At the DFT (LDA) level, AsOF (Pna21) (+3% uniaxial strain along [001], other dimensions held) (remark: doubtful: it relaxed to a cell whose proportions differ from the given one's by over 8%) shows a uniaxial stress, positive in tension of 0.730 GPa.
At the DFT-PBEsol level, KNbO3 (P4mm) (-4.5% uniaxial strain along [001]) (remark: doubtful: two programs disagree under PBEsol) shows a uniaxial stress, positive in tension of -11.63 GPa.
According to r2SCAN-L, Ba2LaTaO6 (R-3) (+2.4% uniaxial strain along [1-100], other dimensions held) has a uniaxial stress, positive in tension of 4.617 GPa.
At the DFT-r2SCAN level, SrHgSi (P63/mmc) (+2.4% uniaxial strain along [0001]) (remark: doubtful: the k-mesh, or the interpolation on it, may be too coarse) shows a uniaxial stress, positive in tension of 1.479 GPa.
According to SevenNet-l3i5+D3(BJ) (machine-learned potential), NaAcSbH (P-6m2) (-1% uniaxial strain along [0001]) has a uniaxial stress, positive in tension of -0.816 GPa.
At the DFT (LDA) level, Mg3Cd3Se5Te (P3m1) (-2.4% uniaxial strain along [0001], other dimensions held) shows a uniaxial stress, positive in tension of -1.837 GPa.
At the HSE12 level, Ca2Pt5AuAl4 (Cmmm) (+1.5% uniaxial strain along [001], other dimensions held) shows a uniaxial stress, positive in tension of 4.185 GPa.
According to MS1, LiHSe (Cc) (-0.8% uniaxial strain along [001]) (remark: doubtful: the cells may differ in a second way, such as a distortion that only some of them made, so their differences needn't come from the stated change) has a uniaxial stress, positive in tension of -0.156 GPa.
According to DFT-r2SCAN, α-Ge3N4 (+2.4% uniaxial strain along [11-20], other dimensions held) has a uniaxial stress, positive in tension of 7.528 GPa.
At the r2SCAN+D3(BJ) level, Au3Cu (Pm-3m) (-3% uniaxial strain along [111]) shows a uniaxial stress, positive in tension of -3.786 GPa.
At the DFT-r2SCAN level, 2H-ScCuO2 (P63/mmc) (+2% uniaxial strain along [0001], other dimensions held) shows a uniaxial stress, positive in tension of 7.508 GPa.
At the MACE-MPA-0 (machine-learned potential) level, Co2PdPt5 (I4/mmm) (-1.2% uniaxial strain along [001]) shows a uniaxial stress, positive in tension of -2.080 GPa.
At the DFT-r2SCAN level, NaBiHf2O6 (R3) (+3% uniaxial strain along [11-20], other dimensions held) shows a uniaxial stress, positive in tension of 6.540 GPa.
According to PBEsol+D3(BJ), double perovskite MgLa2GeO6 (+1% uniaxial strain along [11-20]) has a uniaxial stress, positive in tension of 2.095 GPa.
At the PET-OMat-S (machine-learned potential) level, Rb2HfCl2I4 (C2/m) (+1% uniaxial strain along [100], other dimensions held) shows a uniaxial stress, positive in tension of 0.147 GPa.
According to DFT-HSE06, CaSn2 (P-3m1) (+4.5% uniaxial strain along [11-20], other dimensions held) has a uniaxial stress, positive in tension of 2.983 GPa.
According to MACE-MPA-0 (machine-learned potential), Sn2CN4 (Aea2) (-1.2% uniaxial strain along [001]) has a uniaxial stress, positive in tension of -1.069 GPa.
At the PBEsol+D3(BJ) level, Al2BP2As (I-4m2) (+2% uniaxial strain along [100]) shows a uniaxial stress, positive in tension of 2.896 GPa.
At the DFT-r2SCAN level, Ca2AgO6I (R3) (+3% uniaxial strain along [1-100]) shows a uniaxial stress, positive in tension of 2.786 GPa.
According to DFT-r2SCAN, HfGeO4 (I41/a) (+2.4% uniaxial strain along [100], other dimensions held) has a uniaxial stress, positive in tension of 10.11 GPa.